PBE+D3(BJ) gives AgSbCl2I2 [P3m1] an average DOS within approximately ±0.2 eV of the Fermi level of 0.512 states/eV per atom.

PBEsol gives Ge7C [P3m1] ((0001) plane strained biaxially by -0.8%) (remark: doubtful: the k-mesh, or the interpolation on it, may be too coarse) an average DOS within approximately ±0.2 eV of the Fermi level of 0.115 states/eV per atom.